Computed values

Compound  System  Method  Remark  Molecular adsorption energy (negative if bound) [eV]
amorphous SiO2 with 4.1×10¹⁴ OH/cm²  bis(cyclopentadienyl)ruthenium adsorbed, 1.45 nm² cell  r2SCAN+rVV10  not checked against measurements; one patch of a glass that a learned potential made; the slab has a lower form  -1.04
bare W(110)  tetrakis(ethylmethylamido)hafnium adsorbed on a full inhibitor layer of butanethiol (bound by BuSH → C4H9* + S* + ½ H2; 2.7 per nm²), less one molecule per cell,, 1.48 nm² cell  optB88-vdW//r2SCAN+rVV10  not checked against measurements  -1.41